vanadium(IV) selenide, two-dimensional crystal, same cell size and shape as NbSe2 by DFT (r2SCAN) => work function 5.5 eV
C, sheet, +1% uniaxial strain in its plane, at right angles to a shortest lattice vector by AM05 (remark: doubtful) => work function 4.3 eV
Se4SnTi, two-dimensional crystal, biaxially strained in plane by +1.6% by DFT (PBE) => work function 5.8 eV
PbGeS2Se2, sheet by DFT (PBE) => work function 5.9 eV
AsGe2V, two-dimensional crystal, biaxially strained in plane by -0.5% by DFT (PBEsol) => work function 4.4 eV
MoS4Se2Ti2, two-dimensional crystal, same cell size and shape as W2MoS4Se2 by PW91 (remark: doubtful) => work function 6.0 eV
CoFeO4, two-dimensional crystal, biaxially strained in plane by +2% by PBE+U (remark: doubtful) => work function 7.0 eV
HfS2Se2Ti, two-dimensional crystal, biaxially strained in plane by +1% by DFT (PBEsol) => work function 5.5 eV
SrHfTe6, sheet, +4% biaxial strain in its plane by DFT (r2SCAN) (remark: doubtful) => work function 5.5 eV
S4TaW, two-dimensional crystal, biaxially strained in plane by -3% by DFT (PBE) => work function 5.8 eV
MoReSe4, two-dimensional crystal by DFT (r2SCAN) => work function 4.5 eV
GeSb2Se4, two-dimensional crystal by DFT-LDA (remark: doubtful) => work function 5.8 eV
S4SeTe3Ti4, two-dimensional crystal by DFT (PBEsol) => work function 4.8 eV
Hf2Se3Te, two-dimensional crystal, biaxially strained in plane by +0.8% by DFT (PBEsol) => work function 5.0 eV
Se6SnTaTi, two-dimensional crystal, same cell size and shape as TiSnTaS6 by DFT (PBEsol) => work function 4.9 eV
WNbS4, sheet by DFT (PBE) => work function 5.9 eV